First-principles data

According to r²SCAN+U, K2PuF6 [Immm, No. 71] has a Pu atomic magnetic moment μ(Pu) of 3.54 μ_B.
At the r²SCAN+rVV10 level, Ac4SeS5 [Immm, No. 71] shows a theoretical VBM–CBM gap of 1.41 eV.
At the r2SCAN level, Ag4ZnGa7 [P-3m1, No. 164] shows a bulk modulus of 80 GPa.
According to HSE06, Cs2LiYbI6 [Fm-3m, No. 225] has a theoretical VBM–CBM gap of 1.23 eV.
According to r²SCAN+rVV10, Cs3Sc2PuTe6 [C2/m, No. 12] has an n-type DOS effective mass of 11 mₑ, a conduction band effective density of states Nc at room temperature of 8.6e+20 per cm³, an energy of the next same-spin conduction band above the lowest conduction band of 0.00 eV, an effective mass of holes of 1.3 mₑ, a mdh* of 1.4 mₑ and an effective density of states in the valence band at room temperature of 4.1e+19 per cm³.
At the r2SCAN level, La12Ir5Pt2 [C2/m, No. 12] shows a shortest La–Ir bond length of 2.80 Å and a shortest La–Pt bond length of 2.91 Å.
At the r²SCAN+rVV10 level, LaYSe2 [R3m, No. 160] shows a 5d orbital population per La atom (occupied states) of 2.3, a 4f orbital population per La atom (occupied states) of 0.2, an occupied La 4f band center relative to the Fermi level of -2.75 eV, a 4d orbital population per Y atom (occupied states) of 2.1, a 4p orbital population per Se atom (occupied states) of 4.5 and an occupied Se 4p band center relative to the Fermi level of -4.70 eV.
According to r²SCAN+rVV10, La5AuS4 [C2/m] has an absorption cross section per unit volume of a small sphere in water from 400 to 700 nm of 31 μm²/μm³ and an absorption cross section per unit volume of a small sphere in water from 700 to 1350 nm of 9.6 μm²/μm³.
At the r2SCAN level, HfVCo4 [F-43m, No. 216] shows an electric field gradient Vzz at Hf of 0.00 ×10²¹ V/m², an electric field gradient Vzz at V of 0.00 ×10²¹ V/m², an electric field gradient Vzz at Co of -3.21 ×10²¹ V/m², a Co quadrupolar asymmetry parameter ηQ of 0.00, a magnitude of the Co quadrupole coupling constant of 32.6 MHz and a highest Co NQR frequency of 6.98 MHz.
At the r2SCAN level, ScTa2Ir9 [P4/mmm, No. 123] shows a 3d orbital population per Sc atom (occupied states) of 2.0, an occupied Sc 3d band center relative to the Fermi level of -2.64 eV, a 5d orbital population per Ta atom (occupied states) of 3.9, an occupied Ta 5d band center relative to the Fermi level of -3.67 eV, a 5d orbital population per Ir atom (occupied states) of 7.9 and an occupied Ir 5d band center relative to the Fermi level of -3.27 eV.
At the r2SCAN level, MgCoSn [Pnma] shows an elastic tensor component C11 of 143 GPa, an elastic tensor component C12 of 54.2 GPa, an elastic tensor component C13 of 59.6 GPa, an elastic tensor component C22 of 127 GPa, an elastic tensor component C23 of 21.9 GPa and an elastic tensor component C33 of 117 GPa.
According to r²SCAN+rVV10, C10H10CuN6O6 [P-1, No. 2] has a Cu atomic magnetic moment μ(Cu) of 0.64 μ_B.
At the r²SCAN+rVV10 level, GaIrS3 [P21/m] shows an elastic tensor component C46 of 4.0 GPa.
According to r2SCAN, TiVGeC [P-6m2, No. 187] has an elastic tensor component C11 of 284 GPa, an elastic tensor component C12 of 98.6 GPa, an elastic tensor component C13 of 131 GPa, an elastic tensor component C33 of 302 GPa and an elastic tensor component C44 of 150 GPa.
At the r2SCAN level, Pr2Zn5Pb [Cmcm] shows a mean Pr Bader volume of 22.2 Å3, a mean Zn Bader volume of 18.4 Å3 and a mean Pb Bader volume of 33.6 Å3.
At the r2SCAN level, Ni6PtSb [P-6m2] shows a cell volume per atom of 12.2 A^3/atom.
At the r2SCAN level, MgRuIr2Ga4 [R-3m, No. 166] shows an optical dielectric constant (real part, 633 nm) of -1.7 and an imaginary part of the relative permittivity at 633 nm of 23.
According to r²SCAN+rVV10, C20H14ClN [P-1] has an electron effective mass m* of 9.90 mₑ.
According to r2SCAN, BaMgAg2Zn2 [P-3m1, No. 164] has a DOS at EF of 0.50 per eV per atom.
According to r2SCAN, SrPd2Si2 [P4/nmm] has a plasma frequency of 5.16 eV, an RMS Fermi velocity of 6.81 ×10⁵ m/s, a λ × ρ0 of 12.8 ×10⁻¹⁶ Ω m², a smallest principal plasma frequency of 3.42 eV, a maximum plasma energy ħω_p of 5.84 eV and a resistivity × MFP along the best axis of 9.74 ×10⁻¹⁶ Ω m².
According to r2SCAN, Eu3Au [Pnma, No. 62] has an unsigned on-site spin magnetic moment (Eu, w/ SOC) of 6.92 μ_B and a total spin moment (SOC included) of 22.70 μB per formula unit.
According to r2SCAN, FeRuSi2 [Pmma] has an electric field gradient Vzz at Fe of 1.86 ×10²¹ V/m², a Fe quadrupolar asymmetry parameter ηQ of 0.38, an electric field gradient Vzz at Ru of -1.82 ×10²¹ V/m², a Ru quadrupolar asymmetry parameter ηQ of 0.31, a magnitude of the Ru quadrupole coupling constant of 20.2 MHz and a highest Ru NQR frequency of 5.96 MHz.
According to r²SCAN+U, AcNbVO6 [C2, No. 5] has a 3d orbital population per V atom (occupied states) of 2.9, a vanadium 3d band centre (filled states only, valence band top at zero) of -3.56 eV, a 2p orbital population per O atom (occupied states) of 4.8 and an oxygen 2p band centre (filled states only, valence band top at zero) of -3.48 eV.
At the r²SCAN+rVV10 level, Cs2SeBr4Cl2 [I4/mmm, No. 139] shows an energy separation ΔE to the next valence band of 0.29 eV.
According to r²SCAN+rVV10, BaMgGeSe4 [P21/m, No. 11] has an n-type DOS effective mass of 0.88 mₑ, a conduction band effective density of states Nc at room temperature of 2.1e+19 per cm³, a ΔE to next CB of 0.26 eV, an effective mass of holes of 0.90 mₑ, a mdh* of 2.6 mₑ and an effective density of states in the valence band at room temperature of 1.1e+20 per cm³.
At the r2SCAN level, BaEu6H2Si3B6O26 [P6mm, No. 183] shows an effective density of states in the valence band at room temperature of 3.8e+20 per cm³, a spacing between the uppermost valence band and the next one of like spin of 0.00 eV and an E_VBM − E_VBM(opposite spin) of 0.26 eV.
According to r2SCAN, Ba2(TeO2)(TeO3) [Pm, No. 6] has an elastic tensor component C46 of 5.9 GPa.
According to r2SCAN, Mg2V2O7 [C2/c] has an electron effective mass in a direction tilted 7 degrees from the a axis of 3.0 mₑ, a me* at 7° from the ab-plane normal of 4.7 mₑ and an electron effective mass along b of 18 mₑ.
At the r2SCAN level, Ag2AuZn7 [Cm, No. 8] shows a DOS at EF of 0.25 per eV per atom.
At the r²SCAN+rVV10 level, C24H42Br2N2S2Si2 [P-1, No. 2] shows an E_above_hull of 180 meV atom⁻¹, a cohesive energy of the solid of 4.32 eV/atom and a D_calc of 1.51 g/cm³.
According to r2SCAN, Mn2GaSe4 [Fd-3m, No. 227] has a Se quadrupolar asymmetry parameter ηQ of 0.00.
At the r²SCAN+rVV10 level, Fr4NpO5 [I4, No. 79] shows a theoretical VBM–CBM gap of 1.61 eV.